First-principles data

Within PBE0-D3(BJ) on r²SCAN+rVV10 geometries, the reaction Si-O + CH3OH → Si-OCH3 + H-O of one molecule with one Si-O bond in La₂Si₂O₇ (amorphous) (at one 1.62 Å bond picked for a low transition state, with the attacked Si bonded to 4 O, and the leaving O to 1 Si and 2 La at angles of 85° and 125° to the bond) (remark: barely checked against measurements; a learned potential made the glass; other bonds change too; probably about 0.2 eV too low, to judge by coupled cluster on molecules; the search is unsure in glasses with a metal) is found to have an energy of the transition state with respect to the separated reactants (free molecule and glass) of 0.08 eV.

The reaction B-N + H2S → B-SH + H-N of one molecule with one B-N bond in sp²-bonded amorphous phase of BN (at one 1.46 Å bond picked as typical, with the attacked B bonded to 3 N, and the leaving N to 3 B at angles of 121° and 129° to the bond) was studied in rev-vdW-DF2 on r²SCAN+rVV10 geometries (remark: barely checked against measurements; the glass is a bond-switching model; probably about 0.2 eV too low, to judge by coupled cluster on molecules), where its energy of the transition state with respect to the separated reactants (free molecule and glass) equals 1.28 eV and its activation energy relative to the molecule's lowest-energy state next to the bond equals 1.81 eV.

The reaction Si-Si + H2S → Si-SH + H-Si of one molecule with one Si-Si bond in a-SiC:H with 42 at.% H (modeled as Si₄₀C₄₄H₆₀) (mean over 3 typical bonds) was studied in rev-vdW-DF2 on r²SCAN+rVV10 geometries (remark: barely checked against measurements; the glass is a bond-switching model; probably about 0.2 eV too low, to judge by coupled cluster on molecules; many such bonds gave no path), where its energy of the transition state with respect to the separated reactants (free molecule and glass) equals 2.61 eV and its activation energy relative to the molecule's lowest-energy state next to the bond equals 1.69 eV.

The reaction Si-O + NH3 → Si-NH2 + H-O of one molecule with one Si-O bond in TiSi₂O₆ (amorphous) (at one 1.6 Å bond picked as typical, with the attacked Si bonded to 4 O, and the leaving O to 1 Si and 2 Ti at angles of 100° and 151° to the bond) was studied in r²SCAN+rVV10 (remark: barely checked against measurements; a learned potential made the glass; other bonds change too; probably about 0.2 eV too low, to judge by coupled cluster on molecules; the search is unsure in glasses with a metal; the attacked bond doesn't fully break; includes a lasting rearrangement of the glass), where its energy of the transition state with respect to the separated reactants (free molecule and glass) equals 1.71 eV.

Within r²SCAN on r²SCAN+rVV10 geometries, the reaction Y-O + NH3 → Y-NH2 + H-O of one molecule with one Y-O bond in Y₂O₃ (amorphous) (at one 2.19 Å bond picked for a low transition state, with the attacked Y bonded to 6 O, and the leaving O to 3 Y at angles of 113° and 124° to the bond) (remark: barely checked against measurements; a learned potential made the glass; other bonds change too; probably about 0.2 eV too low, to judge by coupled cluster on molecules; the search is unsure in glasses with a metal; the attacked bond doesn't fully break; includes a lasting rearrangement of the glass) is found to have an energy of the transition state with respect to the separated reactants (free molecule and glass) of 0.17 eV.

The reaction As-As + HCl → As-Cl + H-As of one molecule with one As-As bond in amorphous As2Se3 (at one 2.52 Å bond picked as typical, with the attacked As bonded to 2 Se and 1 As, and the leaving As to 2 Se and 1 As at angles of 93° and 106° to the bond) was studied in r²SCAN on r²SCAN+rVV10 geometries (remark: barely checked against measurements; a learned potential made the glass; other bonds change too; probably about 0.2 eV too low, to judge by coupled cluster on molecules; the highest of 4 saddles), where its energy of the transition state with respect to the separated reactants (free molecule and glass) equals 1.75 eV and its activation energy relative to the molecule's lowest-energy state next to the bond equals 1.73 eV.

The reaction Ge-Se + H2 → Ge-H + H-Se of one molecule with one Ge-Se bond in GeSe (amorphous) (lowest found in a search over such bonds) was studied in PBE0-D3(BJ) on r²SCAN+rVV10 geometries (remark: barely checked against measurements; a learned potential made the glass; probably about 0.2 eV too low, to judge by coupled cluster on molecules; a higher saddle may lie on the way), where its energy of the transition state with respect to the separated reactants (free molecule and glass) equals 0.93 eV.

Within r²SCAN on r²SCAN+rVV10 geometries, the reaction Si-N + H2 → Si-H + H-N of one molecule with one Si-N bond in Hf₂Si₂O₅N₂ (amorphous) (at one 1.68 Å bond picked as typical, with the attacked Si bonded to 2 O and 2 N, and the leaving N to 2 Si and 1 Hf at angles of 126° and 134° to the bond) (remark: barely checked against measurements; a learned potential made the glass; probably about 0.2 eV too low, to judge by coupled cluster on molecules; the search is unsure in glasses with a metal; the attacked bond doesn't fully break; a higher saddle may lie on the way) is found to have an energy of the transition state with respect to the separated reactants (free molecule and glass) of 2.84 eV and an activation energy relative to the molecule's lowest-energy state next to the bond of 1.80 eV.

The etch step (*Ge)2GeCl2 + Cl(g) → (*Ge)GeCl3 + *Ge• (Cl• breaking the Ge-Ge back bond; once the site has reacted with 1 HCl) on Ge(111), with one H on each top Ge atom (1.25 nm² cell) was studied in RPBE//r²SCAN+rVV10 (remark: r2SCAN+rVV10 missed its lab check on barriers; a barrierless path may exist; its electronic state is in doubt; semilocal DFT tends to lower or remove radicals' barriers; without the halogen atom's spin-orbit coupling), where its energy of the TS referenced to the separated reactants equals -1.48 eV.

Within r²SCAN on r²SCAN+rVV10 geometries, the reaction Si-C + HCl → Si-Cl + H-C of one molecule with one Si-C bond in amorphous SiOCN containing 11 atomic percent hydrogen (modeled as Si₄₀O₄₀N₁₈C₁₀H₁₄) (at one 2.03 Å bond picked for a low transition state, with the attacked Si bonded to 1 O, 1 N and 2 C, and the leaving C to 4 Si at angles of 99°, 115° and 116° to the bond) (remark: barely checked against measurements; the glass is a bond-switching model; probably about 0.2 eV too low, to judge by coupled cluster on molecules; the highest of 2 saddles) is found to have an energy of the transition state with respect to the separated reactants (free molecule and glass) of 1.14 eV and an activation energy relative to the molecule's lowest-energy state next to the bond of 1.44 eV.

Within r²SCAN on r²SCAN+rVV10 geometries, the reaction Si-Si + H2 → Si-H + H-Si of one molecule with one Si-Si bond in a-SiO_x with x = 1.5 (simulation cell: Si₄₄O₆₆) (at one 2.36 Å bond picked for a low transition state, with the attacked Si bonded to 2 O and 2 Si, and the leaving Si to 2 O and 2 Si at angles of 97°, 115° and 117° to the bond) (remark: barely checked against measurements; the glass is a bond-switching model; other bonds change too; probably about 0.2 eV too low, to judge by coupled cluster on molecules; the highest of 2 saddles) is found to have an energy of the transition state with respect to the separated reactants (free molecule and glass) of 1.85 eV and an activation energy relative to the molecule's lowest-energy state next to the bond of 1.43 eV.

The reaction Si-H + H2S → Si-SH + H2 of one molecule with one Si-H bond in hydrogenated amorphous Si network (H₁₂Si₁₀₈) in which 10% of the atoms are H (at one 1.49 Å bond picked for a low transition state, with the attacked Si bonded to 1 H and 3 Si, and the leaving H to 1 Si) was studied in r²SCAN on r²SCAN+rVV10 geometries (remark: barely checked against measurements; a learned potential made the glass; other bonds change too; some cells of the glass have a lower form; probably about 0.2 eV too low, to judge by coupled cluster on molecules), where its energy of the transition state with respect to the separated reactants (free molecule and glass) equals 1.59 eV.

The etch step (*Si)SiF3 + Br(g) → *Si• + SiBrF3(g) (Br• breaking the last Si-Si back bond; once the site has reacted with 2 F2) on Si(100)-(2×1), with one F on each dimer atom (1.18 nm² cell) was studied in HSE06-D3(BJ)//r²SCAN+rVV10 with a CCSD(T) cluster correction (remark: this method missed its lab check on barriers; a barrierless path may exist; its electronic state is in doubt; semilocal DFT tends to lower or remove radicals' barriers; without the halogen atom's spin-orbit coupling), where its energy of the TS referenced to the separated reactants equals 0.54 eV.

The reaction Nb-O + H2S → Nb-SH + H-O of one molecule with one Nb-O bond in amorphous Nb2O5 (lowest found in a search over such bonds) was studied in PBE0-D3(BJ) on r²SCAN+rVV10 geometries (remark: barely checked against measurements; a learned potential made the glass; probably about 0.2 eV too low, to judge by coupled cluster on molecules; the search is unsure in glasses with a metal; the molecule may have easier ways to react; the attacked bond doesn't fully break; a higher saddle may lie on the way), where its energy of the transition state with respect to the separated reactants (free molecule and glass) equals -0.08 eV.

Within rev-vdW-DF2 on r²SCAN+rVV10 geometries, the reaction Zn-O + H2O → Zn-OH + H-O of one molecule with one Zn-O bond in ZnSnO₃ (amorphous) (at one 2.06 Å bond picked as typical, with the attacked Zn bonded to 4 O, and the leaving O to 3 Zn and 1 Sn at angles of 86°, 109° and 118° to the bond) (remark: barely checked against measurements; a learned potential made the glass; other bonds change too; probably about 0.2 eV too low, to judge by coupled cluster on molecules; the search is unsure in glasses with a metal) is found to have an energy of the transition state with respect to the separated reactants (free molecule and glass) of 1.08 eV.

Within rev-vdW-DF2 on r²SCAN+rVV10 geometries, the reaction Sn-O + H2O → Sn-OH + H-O of one molecule with one Sn-O bond in SnO₂ (amorphous) (at one 1.97 Å bond picked for a low product, with the attacked Sn bonded to 5 O, and the leaving O to 2 Sn at an angle of 142° to the bond) (remark: barely checked against measurements; a learned potential made the glass; other bonds change too; probably about 0.2 eV too low, to judge by coupled cluster on molecules; the search is unsure in glasses with a metal; the attacked bond doesn't fully break) is found to have an energy of the transition state with respect to the separated reactants (free molecule and glass) of 0.09 eV and an activation energy relative to the molecule's lowest-energy state next to the bond of 0.43 eV.

The reaction Ta-O + H2S → Ta-SH + H-O of one molecule with one Ta-O bond in Ta₂O₅ (amorphous) (at one 1.9 Å bond picked as typical, with the attacked Ta bonded to 6 O, and the leaving O to 2 Ta at an angle of 141° to the bond) was studied in r²SCAN on r²SCAN+rVV10 geometries (remark: barely checked against measurements; a learned potential made the glass; other bonds change too; probably about 0.2 eV too low, to judge by coupled cluster on molecules; the search is unsure in glasses with a metal; the attacked bond doesn't fully break), where its energy of the transition state with respect to the separated reactants (free molecule and glass) equals 2.65 eV and its activation energy relative to the molecule's lowest-energy state next to the bond equals 0.53 eV.

Within r²SCAN on r²SCAN+rVV10 geometries, the reaction Si-O + HCl → Si-Cl + H-O of one molecule with one Si-O bond in amorphous SiO2 of low density (at one 1.62 Å bond picked for a low transition state, with the attacked Si bonded to 4 O, and the leaving O to 2 Si at an angle of 129° to the bond) (remark: barely checked against measurements; the glass is a bond-switching model; probably about 0.2 eV too low, to judge by coupled cluster on molecules; the attacked bond doesn't fully break) is found to have an energy of the transition state with respect to the separated reactants (free molecule and glass) of 0.83 eV and an activation energy relative to the molecule's lowest-energy state next to the bond of 0.98 eV.

The reaction Ge-Se + HCl → Ge-Cl + H-Se of one molecule with one Ge-Se bond in GeSe₂ (amorphous) (at one 2.5 Å bond picked for a low transition state, with the attacked Ge bonded to 3 Se, and the leaving Se to 2 Ge at an angle of 93° to the bond) was studied in PBE0-D3(BJ) on r²SCAN+rVV10 geometries (remark: barely checked against measurements; a learned potential made the glass; probably about 0.2 eV too low, to judge by coupled cluster on molecules), where its energy of the transition state with respect to the separated reactants (free molecule and glass) equals 0.17 eV and its activation energy relative to the molecule's lowest-energy state next to the bond equals 0.61 eV.

Within r²SCAN+rVV10, the reaction Zn-O + H2 → Zn-H + H-O of one molecule with one Zn-O bond in Zn₂SiO₄ (amorphous) (mean over 3 typical bonds) (remark: barely checked against measurements; a learned potential made the glass; probably about 0.2 eV too low, to judge by coupled cluster on molecules; the search is unsure in glasses with a metal; reducing the cations instead may be far more favourable; at some sites a higher saddle may lie on the way) is found to have an energy of the transition state with respect to the separated reactants (free molecule and glass) of 1.71 eV.

The reaction P=O + HCl → P(Cl)-OH of one molecule with one P=O bond in amorphous Si₂₈B₆P₄O₇₅ (BPSG, 3 B : 2 P : 14 Si) (at one 1.45 Å bond picked as typical, with the attacked P bonded to O at 1.45, O at 1.56, O at 1.56 and O at 1.58 Å, and the double bond's O to 1 P) was studied in r²SCAN on r²SCAN+rVV10 geometries (remark: barely checked against measurements; the glass is a bond-switching model; probably about 0.2 eV too low, to judge by coupled cluster on molecules; includes a lasting rearrangement of the glass), where its energy of the transition state with respect to the separated reactants (free molecule and glass) equals 1.08 eV.

The reaction Ga-O + NH3 → Ga-NH2 + H-O of one molecule with one Ga-O bond in amorphous InGaZnO4 (mean over 3 typical bonds) was studied in r²SCAN+rVV10 (remark: barely checked against measurements; a learned potential made the glass; probably about 0.2 eV too low, to judge by coupled cluster on molecules; the search is unsure in glasses with a metal; at some sites the attacked bond doesn't fully break; at some sites it includes a lasting rearrangement of the glass), where its energy of the transition state with respect to the separated reactants (free molecule and glass) equals 2.19 eV.

The reaction Ti-O + H2S → Ti-SH + H-O of one molecule with one Ti-O bond in TiO₂ (amorphous) (at one 2.08 Å bond picked for a low transition state and for a low product, with the attacked Ti bonded to 5 O, and the leaving O to 2 Ti at an angle of 143° to the bond) was studied in r²SCAN+rVV10 (remark: barely checked against measurements; a learned potential made the glass; other bonds change too; probably about 0.2 eV too low, to judge by coupled cluster on molecules; the search is unsure in glasses with a metal; the attacked bond doesn't fully break; includes a lasting rearrangement of the glass), where its energy of the transition state with respect to the separated reactants (free molecule and glass) equals 0.73 eV.

Within rev-vdW-DF2//r²SCAN+rVV10, the ligand transfer Cl* + Hdmae → dmae* + HCl (dmae = 2-dimethylaminoethoxide), which hands dmae to a top Cu atom (originally bonded to 3 Cl) on CuCl(110) (1.60 nm² cell) (remark: r2SCAN+rVV10 missed its lab check on barriers; a bond has opened before the start, over an unknown barrier; a lower path may exist; the saddle may be that of another motion; the whole slab distorted, so it may not be the real surface) is found to have an energy of the TS referenced to the separated reactants of 0.73 eV and a reverse barrier from the adsorbed products of 0.14 eV.

The reaction Al-O + HF → Al-F + H-O of one molecule with one Al-O bond in MgAl₂O₄ (amorphous) (lowest found in a search over such bonds) was studied in r²SCAN+rVV10 (remark: barely checked against measurements; a learned potential made the glass; probably about 0.2 eV too low, to judge by coupled cluster on molecules; the search is unsure in glasses with a metal; the molecule may have easier ways to react; the attacked bond doesn't fully break; a higher saddle may lie on the way), where its energy of the transition state with respect to the separated reactants (free molecule and glass) equals -0.50 eV.

The reaction Si-O + NH3 → Si-NH2 + H-O of one molecule with one Si-O bond in boron-doped amorphous silica (4 B per 15 Si, Si₃₀B₈O₇₂ supercell) (mean over 3 typical bonds) was studied in r²SCAN+rVV10 (remark: barely checked against measurements; the glass is a bond-switching model; probably about 0.2 eV too low, to judge by coupled cluster on molecules), where its energy of the transition state with respect to the separated reactants (free molecule and glass) equals 1.51 eV.

Within r²SCAN+rVV10, the reaction Si-N + HBr → Si-Br + H-N of one molecule with one Si-N bond in Si₄O₅N₂ (amorphous) (lowest found in a search over such bonds) (remark: barely checked against measurements; a learned potential made the glass; probably about 0.2 eV too low, to judge by coupled cluster on molecules; the attacked bond doesn't fully break) is found to have an energy of the transition state with respect to the separated reactants (free molecule and glass) of -0.22 eV.

Within PBE0-D3(BJ) on r²SCAN+rVV10 geometries, the reaction Al-N + NH3 → Al-NH2 + H-N of one molecule with one Al-N bond in Al₃O₃N (amorphous) (at one 1.88 Å bond picked for a low transition state and for a low product, with the attacked Al bonded to 4 O and 1 N, and the leaving N to 4 Al at angles of 89°, 109° and 110° to the bond) (remark: barely checked against measurements; a learned potential made the glass; other bonds change too; probably about 0.2 eV too low, to judge by coupled cluster on molecules; the search is unsure in glasses with a metal; the attacked bond doesn't fully break) is found to have an energy of the transition state with respect to the separated reactants (free molecule and glass) of 1.18 eV.

The reaction Hf-O + NH3 → Hf-NH2 + H-O of one molecule with one Hf-O bond in HfAl₂O₅ (amorphous) (at one 1.96 Å bond picked for a low product, with the attacked Hf bonded to 6 O, and the leaving O to 2 Hf at an angle of 139° to the bond) was studied in r²SCAN on r²SCAN+rVV10 geometries (remark: barely checked against measurements; a learned potential made the glass; other bonds change too; probably about 0.2 eV too low, to judge by coupled cluster on molecules; the search is unsure in glasses with a metal; leaves out any barrier to the bond's final parting), where its energy of the transition state with respect to the separated reactants (free molecule and glass) equals 2.19 eV.

Within rev-vdW-DF2 on r²SCAN+rVV10 geometries, the reaction Al-O + NH3 → Al-NH2 + H-O of one molecule with one Al-O bond in LaAlO₃ (amorphous) (at one 1.78 Å bond picked for a low transition state and for a low product, with the attacked Al bonded to 4 O, and the leaving O to 3 Al and 1 La at angles of 91°, 92° and 175° to the bond) (remark: barely checked against measurements; a learned potential made the glass; other bonds change too; probably about 0.2 eV too low, to judge by coupled cluster on molecules; the search is unsure in glasses with a metal) is found to have an energy of the transition state with respect to the separated reactants (free molecule and glass) of 0.19 eV and an activation energy relative to the molecule's lowest-energy state next to the bond of 0.92 eV.

Within PBE0-D3(BJ) on r²SCAN+rVV10 geometries, the reaction Si-OH + H2S → Si-SH + H2O of one molecule with one Si-OH bond in amorphous SiO₂ with one OH group per six Si atoms (Si₃₆O₇₅H₆ model) (at one 1.61 Å bond picked as typical, with the attacked Si bonded to 4 O, and the leaving O to 1 H and 1 Si at an angle of 120° to the bond) (remark: barely checked against measurements; the glass is a bond-switching model; probably about 0.2 eV too low, to judge by coupled cluster on molecules) is found to have an energy of the transition state with respect to the separated reactants (free molecule and glass) of 1.57 eV and an activation energy relative to the molecule's lowest-energy state next to the bond of 2.06 eV.

The reaction S-S + H2 → S-H + H-S of one molecule with one S-S bond in amorphous GeS2 (lowest found in a search over such bonds) was studied in r²SCAN+rVV10 (remark: barely checked against measurements; a learned potential made the glass; probably about 0.2 eV too low, to judge by coupled cluster on molecules), where its energy of the transition state with respect to the separated reactants (free molecule and glass) equals 2.01 eV.